Calculated properties

| crystal | symmetry | case | theory | remark | result |
|---|---|---|---|---|---|
| pseudomorphically strained Ir thin film on an adsorbate-free TiN(100) substrate | - | 1-monolayer film | r2SCAN+rVV10 | - | electron work function 4.78 eV; shortest adlayer–N(substrate) interatomic distance, first adlayer 1.95 Å; average Bader charge of the first-layer atoms -0.30 e; unsigned Hirshfeld spin moment per atom in the outermost layer 0.00 μ_B; d-band centre of the outermost atomic layer, referenced to the Fermi energy -1.90 eV |
| layer of adsorbed CH<sub>3</sub> on β-Mo<sub>2</sub>N(001) with mixed Mo/N termination | - | A = 1.08 nm² | rev-vdW-DF2 | - | work function of the adsorbate-covered surface at 5.6 per nm² 3.88 eV; average QTAIM (Bader) charge per adsorbate at 5.6 nm⁻² -0.44 e; work function of the adsorbate-covered surface at 7.4 per nm² 4.40 eV; average QTAIM (Bader) charge per adsorbate at 7.4 nm⁻² -0.40 e; work function of the adsorbate-covered surface at 8.3 per nm² 4.70 eV; average QTAIM (Bader) charge per adsorbate at 8.3 nm⁻² -0.38 e |
| coherently strained Os on TiN(111) with a full O monolayer where the next N layer would sit | - | 2-monolayer film | r2SCAN+rVV10 | an idealized termination | electron work function 4.99 eV; shortest adlayer–O(substrate) interatomic distance, first adlayer 2.09 Å; average Bader charge of the first-layer atoms 0.31 e; unsigned Hirshfeld spin moment per atom in the outermost layer 0.00 μ_B; d-band centre of the outermost atomic layer, referenced to the Fermi energy -1.67 eV |
| Ir | Fm-3m | free-standing 0.89 nm thick (111) film, 4 atomic layers | PBEsol on rescaled r2SCAN geometries | this method missed its lab check on elements' work functions | Φ 5.66 eV |
| an adlayer of CH3 on Co/Si-terminated CoSi(100) | - | 1.17 nm² cell | rev-vdW-DF2 | - | work function of the adsorbate-covered surface at 6.8 per nm² 4.32 eV; average QTAIM (Bader) charge per adsorbate at 6.8 nm⁻² -0.54 e; work function of the adsorbate-covered surface at 8.5 per nm² 4.47 eV; average QTAIM (Bader) charge per adsorbate at 8.5 nm⁻² -0.48 e; work function of the adsorbate-covered surface at 10.2 per nm² 4.56 eV; average QTAIM (Bader) charge per adsorbate at 10.2 nm⁻² -0.43 e |
| tetragonal niobium monophosphide | No. 109 | self-supporting film (orientation (100), thickness 0.5 nm), thickness of 3 atomic planes | PBEsol on rescaled r2SCAN geometries | this method missed its lab check on elements' work functions | Φ 4.58 eV |
| orthorhombic nickel monosilicide | No. 62 | self-supporting film (orientation (001), thickness 0.84 nm), 12 atomic layers, Si termination top and bottom, bulk-truncated d<sub>12</sub>(Si–Ni) = 0.59 Å, ordered H adatoms (5.9 nm⁻²) on the top face only | RPBE on rescaled r2SCAN geometries | this method missed its lab check on elements' work functions | (Φ<sub>top</sub> + Φ<sub>bottom</sub>)/2 4.55 eV |
| cubic nickel disilicide | No. 225 | self-supporting film (orientation (111), thickness 0.62 nm), 6 atomic layers, Si termination top and bottom, bulk-truncated d<sub>12</sub>(Si–Ni) = 0.78 Å, ordered H adatoms (8 nm⁻²) on the top face only | PBEsol on rescaled r2SCAN geometries | this method missed its lab check on elements' work functions | (Φ<sub>top</sub> + Φ<sub>bottom</sub>)/2 4.94 eV |
| WSi2 | I4/mmm | free-standing 1.82 nm thick (110) film, 8 atomic layers | r²SCAN | this method missed its lab check on elements' work functions | Φ 4.19 eV |
| cubic titanium(III) nitride | No. 225 | self-supporting film (orientation (100), thickness 2.33 nm), thickness of 11 atomic planes | r²SCAN | this method missed its lab check on elements' work functions | Φ 2.80 eV |
| cubic trimolybdenum silicide | No. 223 | free-standing [100] nanowire (d = 0.55 nm), 8 atoms/cell, cell formula Mo<sub>6</sub>Si<sub>2</sub> | PBEsol on rescaled r2SCAN geometries | this method missed its lab check on elements' work functions | Φ 4.29 eV |
| one Cr atom on free-standing graphene with a divacancy | - | where it lands, in a periodic sheet of 70 atoms | r2SCAN+rVV10 | - | work function of the face carrying the atom 4.16 eV |
| Co | P63/mmc | free-standing 0.98 nm diameter [2-1-10] nanowire, 18 atoms per repeat | PBEsol | this method missed its lab check on elements' work functions | Φ 4.66 eV |
| one Pt atom on free-standing graphene with a divacancy whose 4 rim atoms each carry one H | - | where it lands, in a periodic sheet of 74 atoms | r2SCAN+rVV10 | - | work function of the face carrying the atom 4.23 eV |
| Al(CH<sub>3</sub>) adlayer on the Al/Ir-terminated IrAl(110) surface | - | A = 1.02 nm² | rev-vdW-DF2 | the surface itself rearranges; a forced packing, past saturation | work function of the adsorbate-covered surface at 10.8 per nm² 3.51 eV |
| cubic elemental tantalum | No. 229 | free-standing [100] nanowire (d = 0.46 nm), periodic cell containing 3 atoms | PBEsol on rescaled r2SCAN geometries | this method missed its lab check on elements' work functions | Φ 3.73 eV |
| pseudomorphic Hf on monolayer WS2 | - | 1 monolayer | r2SCAN+rVV10 | - | electron work function 4.40 eV; shortest adlayer–S(substrate) interatomic distance, first adlayer 2.50 Å; average Bader charge of the first-layer atoms 0.74 e; unsigned Hirshfeld spin moment per atom in the outermost layer 0.62 μ_B; d-band centre of the outermost atomic layer, referenced to the Fermi energy 1.45 eV |
| cubic gold | No. 225 | free-standing [111] nanowire (d = 1.47 nm), periodic cell containing 69 atoms | RPBE on rescaled r2SCAN geometries | this method missed its lab check on elements' work functions | Φ 4.80 eV |
| initially bare Al(110), after adsorbing 8.9 S per nm² | - | 0.90 nm² cell | rev-vdW-DF2//r2SCAN+rVV10 | a rebuilt layer, which a real surface needn't reach; r2SCAN+rVV10 missed its lab check on level shifts | electron work function 4.49 eV; Δφ vs. the unmodified surface 0.23 eV |
| one Mo adatom on Stone-Wales-defective free-standing graphene | - | as adsorbed, periodic sheet model with 72 atoms | r2SCAN+rVV10 | - | work function of the face carrying the atom 4.17 eV |
| tetragonal copper dialuminide | No. 140 | self-supporting film (orientation (110), thickness 3.11 nm), atomic layers: 29, termination: Al on both faces, as-cut spacing to next Al layer: 1.35 Å | RPBE on rescaled r2SCAN geometries | this method missed its lab check on elements' work functions | Φ 4.33 eV |
| pseudomorphic Cu on Re(0001) | - | 1 monolayer | r2SCAN+rVV10 | - | electron work function 4.60 eV; shortest adlayer–Re(substrate) interatomic distance, first adlayer 2.64 Å; average Bader charge of the first-layer atoms -0.06 e; unsigned Hirshfeld spin moment per atom in the outermost layer 0.00 μ_B; d-band centre of the outermost atomic layer, referenced to the Fermi energy -2.53 eV |
| an adlayer of Cp on Cu(111) | - | 1.41 nm² cell | rev-vdW-DF2 | - | work function of the adsorbate-covered surface at 2.8 per nm² 3.99 eV; average QTAIM (Bader) charge per adsorbate at 2.8 nm⁻² -0.36 e; work function of the adsorbate-covered surface at 3.5 per nm² 4.16 eV; average QTAIM (Bader) charge per adsorbate at 3.5 nm⁻² -0.36 e; work function of the adsorbate-covered surface at 4.3 per nm² 4.61 eV; average QTAIM (Bader) charge per adsorbate at 4.3 nm⁻² -0.34 e |
| atomic B adlayer on Ni(111) | - | A = 0.85 nm² | rev-vdW-DF2 | - | work function of the adsorbate-covered surface at 1.2 per nm² 5.35 eV; average QTAIM (Bader) charge per adsorbate at 1.2 nm⁻² -0.01 e; work function of the adsorbate-covered surface at 23.6 per nm² 5.28 eV; average QTAIM (Bader) charge per adsorbate at 23.6 nm⁻² -0.02 e |
| tetragonal moly disilicide | No. 139 | self-supporting film (orientation (001), thickness 0.78 nm), 6 atomic layers, Si termination top and bottom, bulk-truncated d<sub>12</sub>(Si–Mo) = 1.29 Å, ordered N adatoms (9.7 nm⁻²) on the top face only | RPBE on rescaled r2SCAN geometries | this method missed its lab check on elements' work functions | (Φ<sub>top</sub> + Φ<sub>bottom</sub>)/2 4.49 eV |
| one gallium atom on a free-standing graphene sheet with a 21.8° tilt boundary of 5- and 7-membered carbon rings | - | as adsorbed, periodic sheet model with 96 atoms | r2SCAN+rVV10 | - | work function of the face carrying the atom 3.99 eV |
| Pt adatoms on a Pt(111) slab | - | A = 1.29 nm² | rev-vdW-DF2 | - | work function of the adsorbate-covered surface at 0.8 per nm² 5.64 eV; average QTAIM (Bader) charge per adsorbate at 0.8 nm⁻² -0.04 e; work function of the adsorbate-covered surface at 14.8 per nm² 5.93 eV; average QTAIM (Bader) charge per adsorbate at 14.8 nm⁻² -0.05 e; work function of the adsorbate-covered surface at 16.3 per nm² 5.76 eV; average QTAIM (Bader) charge per adsorbate at 16.3 nm⁻² -0.04 e |
| an adlayer of OH on Si-terminated IrSi(011) (axes b < a < c) | - | 1.57 nm² cell | rev-vdW-DF2 | the surface itself rearranges; at best metastable in rev-vdW-DF2; may be far too high, as forms that rebuild the surface were set aside; the thin slab's top layer has slid | work function of the adsorbate-covered surface at 15.9 per nm² 4.43 eV; average QTAIM (Bader) charge per adsorbate at 15.9 nm⁻² -0.73 e |
| CHC adlayer on the Co/Si-terminated CoSi<sub>2</sub>(110) surface | - | A = 1.21 nm² | rev-vdW-DF2 | lies above a mixture of thinner and denser layers in rev-vdW-DF2 | work function of the adsorbate-covered surface at 7.4 per nm² 4.14 eV; average QTAIM (Bader) charge per adsorbate at 7.4 nm⁻² -1.28 e; work function of the adsorbate-covered surface at 8.2 per nm² 4.14 eV; average QTAIM (Bader) charge per adsorbate at 8.2 nm⁻² -1.17 e |
| Pt on Zn(0001) in pseudomorphic registry | - | 2-monolayer film | r2SCAN+rVV10 | - | electron work function 6.14 eV; shortest adlayer–Zn(substrate) interatomic distance, first adlayer 2.65 Å; average Bader charge of the first-layer atoms -0.19 e; unsigned Hirshfeld spin moment per atom in the outermost layer 0.00 μ_B; d-band centre of the outermost atomic layer, referenced to the Fermi energy -2.53 eV |
| cubic metallic silver | No. 225 | self-supporting film (orientation (111), thickness 3.08 nm), thickness of 13 atomic planes | PBEsol on rescaled r2SCAN geometries | this method missed its lab check on elements' work functions | Φ 4.63 eV |
| single Rh atom on freestanding single-vacancy (SV) graphene, one C atom removed | - | as adsorbed, periodic sheet model with 71 atoms | r2SCAN+rVV10 | - | work function of the face carrying the atom 3.93 eV |